Calculated properties

In the lab, FePO4 (phase not stated) shows a refractive index of 1.77 (at 589 nm, greatest principal value). When iron(III) phosphate (Pbca, no. 61) is calculated with r²SCAN+U shifted to the HSE06 gap, the n (E ∥ a, λ = 589 nm) is 1.67, the index of refraction for b-polarized light (589 nm) is 1.68 and the refractive index along the c axis at 589 nm is 1.66.

When Al₃Sc₄Sn (Pmm2, no. 25) is calculated with r2SCAN meta-GGA, the mean atoms-in-molecules (AIM) charge on Sc is 1.43 e, the mean atoms-in-molecules (AIM) charge on Al is -1.18 e and the mean atoms-in-molecules (AIM) charge on Sn is -2.17 e.

We ran r2SCAN meta-GGA on Ca4AlSi3 (Pmm2) and found that its unscreened Drude plasma energy is 2.42 eV, its minimum Drude plasma frequency over polarization directions is 0.70 eV, its energy of the lowest plasmon mode is 13.06 eV, its solar absorptance of an opaque sample is 59 %, its daylight transmittance of a 10 nm film is 33 % and its bandwidth of hyperbolic dispersion is 0.40 eV.

We ran r2SCAN meta-GGA on Au₂In₄Sr₃ (C2/m, no. 12) and found that its mean Bader atomic volume of strontium is 20.1 Å^3, its mean Bader atomic volume of gold is 34.2 Å^3 and its mean Bader atomic volume of indium is 30.9 Å^3.

When C₁₂H₁₂CoS (C2, no. 5) is calculated with r²SCAN+rVV10 shifted to the HSE06 gap, the index of refraction for b-polarized light (589 nm) is 1.94, the principal refractive index at 589 nm (axis inclined 59° to c) is 2.16 and the refractive index at 589 nm in a direction 31° from the a axis is 2.77.

When La2ScSnO (P4/mmm) is calculated with r2SCAN meta-GGA, the logarithmic volume derivative of the magnetic moment is 13.6 and the B is 68.4 GPa.

We ran r2SCAN meta-GGA on BaP₂S₈Te (R-3, no. 148) and found that its mean Bader atomic volume of barium is 27.4 Å^3, its mean Bader atomic volume of phosphorus is 10.4 Å^3, its mean Bader atomic volume of tellurium is 21.0 Å^3 and its mean Bader atomic volume of sulfur is 26.9 Å^3.

When AuF₆Si (P-1, no. 2) is calculated with r2SCAN meta-GGA, the average spin moment ms per Au site including the moments it induces is 1 μB.

When AuLa₄Pd (P4/mcc, no. 124) is calculated with r2SCAN meta-GGA, the orbital-resolved DOS at EF for La 5d (eV⁻¹ per La atom) is 0.73, the orbital-resolved DOS at EF for La 4f (eV⁻¹ per La atom) is 0.069, the orbital-resolved DOS at EF for Pd 4d (eV⁻¹ per Pd atom) is 0.090 and the orbital-resolved DOS at EF for Au 5d (eV⁻¹ per Au atom) is 0.044.

We ran r²SCAN+rVV10 on Br₅ClCs₂Re (I4mm, no. 107) and found that its magnitude of e²qQ/h at the Re site is 172 MHz, its frequency of the uppermost Re NQR line is 51.6 MHz, its EFG Vzz (Cl) is 14.7 ×10²¹ V/m², its η of the EFG at Cl is 0.00, its magnitude of e²qQ/h at the Cl site is 28.9 MHz and its frequency of the uppermost Cl NQR line is 14.5 MHz.

We ran HSE06 hybrid DFT on CeLi₂N₂ (P-3m1, no. 164) and found that its theoretical direct gap Eg^dir is 2.80 eV and its theoretical E_gap with SO coupling is 2.67 eV.

We ran r²SCAN shifted to the HSE06 gap on EuHfO₇Si₂ (C2, no. 5) and found that its theoretical absorption threshold measured from the band-gap energy is 0.21 eV, its E_onset (direct absorption, α = 10/μm) is 3.21 eV, its α_dir(589 nm) is 0.00 per μm and its maximum theoretical PV efficiency for a 0.5-micrometer-thick absorber (direct absorption only) is 5.3 %.